Calculations on SiCl4 adsorbed on amorphous HfO2 with 6.7 F per nm² (coverage 0.84 per nm², intact) with RPBE-D3//r2SCAN+rVV10 (remark: not checked against measurements; one small patch, and a learned potential made the glass; the surface is metastable, as it has a lower form; at best metastable, as a reacted form is lower in r2SCAN+rVV10) yield an adsorption energy E_ads (negative = exothermic) of -0.64 eV.

With HSE06 on r2SCAN geometries, we obtain for SiGe (F-43m) with B on 3.7% of the Ge sites (8.7×10²⁰ cm⁻³) (ordered alloy, periodic array of neutral dopants, at the undoped r2SCAN lattice, no spin-orbit coupling) (remark: not checked against measurements) an undoped-host L-valley offset EL − Ec of 0.430 eV and a change from undoped to doped in the band-edge-referenced energy of the L conduction valley of -0.018 eV.